First-principles data

Calculations on Mn on Al's site in zinc-blende AlP (space group F-43m) with r2SCAN yield a Bader charge of the Mn atom (defect charge +1) of 1.00 e, a Bader charge of the Mn atom (defect charge 0) of 1.02 e and a Bader charge of the Mn atom (defect charge -1) of 1.01 e. Calculations on the gas-phase dissociation Nb(O)Et3 → Nb(O)Et2 + C2H5 with ωB97M-V//ωB97X-D3(BJ) (remark: not checked against measurements) yield a bond dissociation energy at 0 K of 2.64 eV. Calculations on the reaction (CH3)3CNH2* → (CH3)3CNH* + H* on Mo(110) precovered with 10.7 O per nm² (1.12 nm² cell) with harmonic transition-state theory on r2SCAN+rVV10//rev-vdW-DF2 (remark: the same calculation in rev-vdW-DF2 missed its lab check on clean surfaces' barriers; the layer has a lower arrangement that the search missed; the barrier may be too high, as the path starts above the reactants' lowest state; the layer rearranges into a higher form than its reference, and a lower one may exist; any barrier to entering the layer is left out; may be too fast, as any rise to the separated fragments isn't counted) yield a log10 of the reaction probability per collision from the gas (300 °C, if the layer doesn't block it) of -2.5. Calculations on a C atom (bonded to 3 H and C; one of 4 alike) of intact adsorbed Hf(NEtMe)4 on hydroxylated monoclinic ZrO2(-111), with 4.5 bridging OH per nm² (coverage 0.75 per nm²) with PBEsol ΔSCF on r2SCAN+rVV10 geometries (remark: its lab check passed, but had no case like this; at best metastable, as a reacted form is lower; a bond of the surface opens) yield a core-level C 1s binding energy (from the vacuum level of the adsorbate-free surface, calibrated to one measured line) of 289.42 eV. With PW6B95-D3(BJ)//ωB97X-D3(BJ), we obtain for the gas-phase protolysis Nb(CH3)3Cl2 + N2H4 → Nb(NH2NH)(CH3)2Cl2 + CH4 (remark: the same calculation in ωB97M-V missed its lab check on activation energies) an activation enthalpy at 298 K (from separated reactants, singlet path) of 6.9 kJ/mol. With r2SCAN with semicore states, we obtain for an In atom (bonded to 6 O at 2.09 to 2.33 Å) in amorphous In-Ga-Zn-O (In:Ga:Zn = 2:3:1) (defect-free, quenched sample 8) (remark: such values missed their lab check, which had only other elements; a learned potential made the glass) a quadrupole coupling C_Q of ¹¹⁵In of 133 MHz. With r2SCAN+rVV10, we obtain for the reaction O-Si(SiCl3)Cl2* + iPrOH → O-Si(SiCl3)Cl(OiPr)* + HCl (co-reactant's ligand exchange; following O-H* + Si2Cl6 → O-Si(SiCl3)Cl2* + HCl; the grafted Si is bonded to one O of the surface; SiCl3 = trichlorosilyl) on α-cristobalite SiO2(101) with 4.9 single silanols per nm² (1.63 nm² cell) (remark: so low a frequency is only rough) a lower bound on the transition state's imaginary frequency of 23 cm-1. Calculations on P on Ge's site next to P on Si's site in zinc-blende SiGe (space group F-43m) (an ordered alloy, charge 0, C3v symmetry) with PBEsol at r2SCAN's lattice yield a mean distance from P to 3 Si neighbours (for the defect's P nearest to Si, 64-site cell, one k-point) of 2.283 Å and a mean distance from P to 3 Ge neighbours (for the defect's P nearest to Ge, 64-site cell, one k-point) of 2.374 Å.